Computed values

| Crystal | Case | Method | Remark | Shortest O_ads–Cu_surf bond distance [Å] | Shortest Al_ads–O_surf bond distance [Å] | Largest change in d(Al–O) from the free to the adsorbed molecule [Å] | Largest change in d(C–O) from the free to the adsorbed molecule [Å] | Largest change in d(Al–C) from the free to the adsorbed molecule [Å] |
|---|---|---|---|---|---|---|---|---|
| AlMe2(OiPr) adsorbed on bare Cu2O(111) | coverage 0.81 per nm², intact | r²SCAN+rVV10 | at best metastable, as a reacted form is lower in r2SCAN+rVV10 | 1.88 | 1.85 | 0.142 | 0.037 | 0.028 |